Computed values

- YSiBO5 in P31: r²SCAN shifted to the HSE06 gap refractive index at 589 nm (across c) 1.75, refractive index at 589 nm (along c) 1.77
- diyttrium tritelluride in R$\bar{3}$, No. 148: r²SCAN+rVV10 field gradient Vzz (Te) -5.66 ×10²¹ V/m², field gradient's asymmetry (Te) 0.46